Computed values

NaAgVF6 (space group P1) by PBE+U => magnetic moment 0.11 μB per atom